DFT results

Task: estimate the WC result for hexagonal iridium monoboride (IrB) (P-6m2, no. 187).
Answer: calculated energy gap 0.00 eV

Task: estimate the PET-OMat-S (machine-learned potential) result for tetragonal Sn2ZnSe3 (I4/mmm, no. 139).
Answer: volume per atom 25.8 A^3/atom

Q: What does TM give for tetragonal Tl3Sc5 (P4/mmm, no. 123) (remark: doubtful: it includes the strain energy of another functional's geometry)?
A: The formation energy from the elements is -0.26 eV per atom.

Q: What does HSE06 give for monoclinic AlGa4BAs4Sb2 (Cm, no. 8)?
A: The calculated energy gap is 1.14 eV.

Q: What does GLLB-SC give for rhombohedral GaTlF6 (R-3, no. 148)?
A: The electron effective mass is 0.66 mₑ.

Task: estimate the PET-OMat-S (machine-learned potential) result for rhombohedral AuPd2Sr4 (R3m, no. 160) (ordered R3m structure with 75% unlike-atom pairs).
Answer: formation energy from the elements -0.56 eV per atom

Task: estimate the GGA-PBEsol result for trigonal Hg2Cu2Ca3P4 (P-3m1, no. 164).
Answer: calculated density 5.914 g/cm^3, mean nearest-neighbor separation 2.592 Å, lattice parameter along the a axis 4.124 Å, lattice constant c 14.72 Å and average nearest-neighbor distance at the 4-coordinate Hg site 2.637 Å

Q: What does r2SCAN+D4 give for hanawaltite (Hg7O3Cl2) (+2% isotropic strain within the (001) plane)?
A: The calculated energy gap is 1.16 eV.

Task: estimate the r²SCAN result for tetragonal Sc2Pr2SrO7 (I4/mmm, no. 139).
Answer: largest local magnetic moment (spin contribution) 1.820 μB

Task: estimate the GGA-PBEsol result for tetragonal AuFe2Ta3 (P4/mmm, no. 123) (using the Zr3Fe2Au cell parameters).
Answer: calculated energy gap 0.00 eV

Q: What does HSE06 give for tetragonal silver aluminium telluride (AgAlTe2) (I-42d, no. 122) (+1.5% isotropic strain within the (100) plane)?
A: The electron effective mass is 0.14 mₑ.

Q: What does HSE06 give for orthorhombic CdAl2Co4Mn (Pmmm, no. 47) (remark: doubtful: the cell isn't fully relaxed)?
A: The frequency of the lowest Γ-point optical mode (negative values denote imaginary frequencies) is -36.35 cm^-1.

Task: estimate the GGA-PBEsol result for tetragonal InNaGeS4 (I-4, no. 82) (remark: doubtful).
Answer: single-crystal elastic constant C44 9.92 GPa

Task: estimate the PBEsol+D3(BJ)-ATM result for tetragonal Au4Mo (I4/mmm, no. 139).
Answer: DOS within ~0.2 eV of E_F 0.444 states/eV per atom

Task: estimate the GGA-PBEsol result for Sr2In6Si (P-3m1).
Answer: DOS within ~0.2 eV of E_F 0.446 states/eV per atom

Q: What does mBJ give for InAl2Sb3 (Imm2) (+2.25% shear strain between [010] and [100])?
A: The calculated lowest direct bandgap is 1.374 eV.

Q: What does GGA-PBEsol give for monoclinic Sn2Pb3Se2Te3 (C2/m, no. 12)?
A: The volume per atom is 30.4 A^3/atom.

Task: estimate the r²SCAN result for rhombohedral Pd2Cu7La3 (R-3m, no. 166).
Answer: calculated density 8.548 g/cm^3, mean nearest-neighbor separation 2.711 Å, lattice parameter along the a axis 5.227 Å, lattice constant c 26.46 Å and average distance from the Cu site to its first coordination shell 2.639 Å

Q: What does HSE06@PBE give for monoclinic SnAl2BaO6 (P21/c, no. 14) (pressure: 2.5 GPa)?
A: The calculated lowest direct bandgap is 4.892 eV.

Q: What does SevenNet-0 (machine-learned potential) give for triclinic Pt14NbTa (P-1, no. 2)?
A: The bulk modulus is 236 GPa.

Q: What does r²SCAN give for orthorhombic NiYGe2 (Cmcm, no. 63)?
A: The DOS within ~0.2 eV of E_F is 0.392 states/eV per atom.

Task: estimate the r²SCAN result for orthorhombic Sn2CuAuPd4 (Pmmm, no. 47) ((001) plane strained biaxially by -4.5%, remaining dimensions unchanged) (remark: without LO-TO splitting).
Answer: highest optical phonon frequency at Γ 248 cm^-1

Q: What does HSE06 give for orthorhombic Na6Cs3SbAs2O12 (I222, no. 23) (shear strain of +1.5% between the [010] and [001] directions)?
A: The calculated lowest direct bandgap is 4.628 eV.

Q: What does evGW0@r2SCAN give for orthorhombic Ge2H6O2S (Cmcm, no. 63) (uniaxial strain ε = -2.25% along [010])?
A: The calculated energy gap is 5.59 eV.

Task: estimate the HSE06+D3(BJ) result for tetragonal PuNTe (P4/nmm, no. 129).
Answer: DOS within ~0.2 eV of E_F 0.410 states/eV per atom, degree of spin polarisation around E_F 23.41 % and largest local magnetic moment (spin contribution) 3.786 μB

Q: What does PET-OMat-S (machine-learned potential) give for tetragonal Ga2CuTa (P4/mmm, no. 123)?
A: The Voigt–Reuss–Hill shear modulus is 71.15 GPa, the Hill-averaged Young's modulus is 181.6 GPa, the single-crystal elastic constant C11 is 215.1 GPa, the single-crystal elastic constant C12 is 96.53 GPa, the single-crystal elastic constant C13 is 89.76 GPa and the single-crystal elastic constant C33 is 236.3 GPa.

Q: What does SevenNet-l3i5 (machine-learned potential) give for Ta5VIrSb (Pmm2) (remark: without LO-TO splitting)?
A: The highest optical phonon frequency at Γ is 229 cm^-1.

Task: estimate the LDA result for monoclinic Ti6CSe2 (C2/m, no. 12) (remark: doubtful: it includes the strain energy of another functional's geometry).
Answer: formation energy from the elements -0.86 eV per atom

Task: estimate the rev-vdW-DF2 result for monoclinic TiTeSe2 (Pm, no. 6) (uniaxial strain ε = +1.2% along [100]).
Answer: volume per atom 23.2 A^3/atom

Task: estimate the r²SCAN result for tetragonal Al4Cu5 (I4/mmm, no. 139).
Answer: lattice parameter along the a axis 7.864 Å, lattice constant c 3.747 Å, calculated density 6.101 g/cm^3 and mean nearest-neighbor separation 2.540 Å

Task: estimate the HSE06 result for Ta2TiSi3C6 (P3m1) (+3% biaxial strain in the (11-20) plane).
Answer: total energy per atom referenced to zero strain 28.42 meV atom⁻¹ and direction-averaged in-plane stress σ_ip (positive for tension) 12.50 GPa

Q: What does HSE06+D3(BJ) give for trigonal GeF2O3S2 (P3121, no. 152)?
A: The calculated lowest direct bandgap is 2.160 eV.